Calculations on As on Si's site next to C on Si's site in alpha-quartz SiO2 (P3221) (charge +1, atom: As with 4 O at 1.62 to 1.72 Å, part of the defect) with r2SCAN ΔSCF (remark: such values missed their lab check) yield an As 3d core-level binding energy shift relative to substitutional As on the Si site in charge state +1 of -1.54 eV, an initial-state contribution to the As 3d core-level shift relative to substitutional As on the Si site in charge state +1 of -1.62 eV and a core-hole screening contribution to the As 3d binding-energy shift with respect to substitutional As_Si with charge +1 of 0.08 eV. Calculations on reacted Ru(EtCp)2 (split into C14H16Ru (on Ru) and 2 × H (on Ru)) on bare Ru(0001) (coverage 0.99 per nm²) with r2SCAN on r2SCAN+rVV10 geometries (remark: other products may be lower) yield a surface work function in the presence of the adsorbate of 3.28 eV. With HSE06 on r2SCAN geometries, we obtain for an O atom (bonded to 1 In, 1 Ga and 1 Zn at 1.81 to 2.14 Å) in a-InGaZnO₄ at a low density of 5.24 g/cm³ (defect-free, quenched sample 7) (remark: such values missed their lab check; a learned potential made the glass) a C_Q (e²qQ/h) of ¹⁷O of 3.70 MHz. With transition-state theory on optB88-vdW//r2SCAN+rVV10, we obtain for tetrakis(tert-butoxo)hafnium adsorbed on a full inhibitor layer of butanethiol (bound by BuSH + OH* → C4H9S* + H2O; 3.3 per nm²) on amorphous HfO₂ with 6.7 OH per 100 Å² of surface (1.19 nm² cell) (remark: not checked against measurements; crowded by its periodic images; one patch of a glass that a learned potential made; with estimated vibrations) an activation energy for molecular desorption from the Arrhenius equation at 250 °C of 1.41 eV, a log10(k_des/s⁻¹) for molecular desorption at 150 °C of 4.0, a log10(k_des/s⁻¹) for molecular desorption at 250 °C of 7.3 and a log10(k_des/s⁻¹) for molecular desorption at 350 °C of 9.4. With r2SCAN+rVV10, we obtain for the reaction O-AlMe(OiPr)* + H2O → O-Al(OH)(OiPr)* + CH4 (co-reactant's ligand exchange; following O-H* + AlMe2(OiPr) → O-AlMe(OiPr)* + CH4; the grafted Al is bonded to one O and one OH of the surface) on hydroxylated α-Al2O3(0001), with 15.3 bridging OH per nm² (1.37 nm² cell) a transition-state interatomic distance of the H–C bond made in the reaction of 1.51 Å, a transition-state interatomic distance of the Al–O bond made in the reaction of 2.00 Å, a d(O–H) at the TS (bond cleaved) of 1.15 Å, a d(Al–C) at the TS (bond cleaved) of 2.21 Å and a lower bound on the size of the imaginary frequency along the reaction coordinate at the TS of 874 cm⁻¹.